Calculated properties

crystal & space group & functional & remark & energy relative to the composition-weighted average of Ag$_2$CuPS$_4$ and Li$_2$CuPS$_4$ in their Aem2 forms [meV/atom] \\
\hline
AgCu$_2$Li$_3$P$_2$S$_8$ & C2, monoclinic & sX-LDA & doubtful: it includes the strain energy of another functional's geometry & 5.776 \\
LiAg3Cu2P2S8 & C2 & SCAN & doubtful: it includes the strain energy of another functional's geometry & -3.870 \\